Calculated properties

According to SG4, the (100) surface of Pt5Ag4 in I4/mmm (8.5 Å film) has an electronic density of states near the Fermi level (within about 0.2 eV) of 1.021 states/eV per atom.
At the optPBE-vdW level, the Mn2Ga2Sn (0001) surface in P-3m1, No. 164 (14.9 Å slab) shows an electronic density of states near the Fermi level (within about 0.2 eV) of 0.799 states/eV per atom, an electron spin polarization in an energy window around EF of -42.33 % and a max. atomic spin moment ms of 3.021 μ_B.
According to DFT-HSE06, the TaNi2Al3 (110) surface in P4/mmm, No. 123 (6.1 Å slab) has an electronic density of states near the Fermi level (within about 0.2 eV) of 0.494 states/eV per atom.
According to DFT (LDA), BaMg2Ag2Ga2 in R-3m has an electronic density of states near the Fermi level (within about 0.2 eV) of 0.561 states/eV per atom.